DFT results

Within HISS+SOC, an atomically thin sheet of Ga₄Se₃S in C2/m (thickness of 2 layers) is found to have a calculated minimum direct band gap of 2.786 eV and a harmonic average of the effective mass of holes over crystal directions of 5.884 m_0.

Zn₂HgS₃(010) surface in Fdd2 (thickness t = 5.9 Å) was studied in BEEF-vdW, where its ionization energy equals 6.11 eV.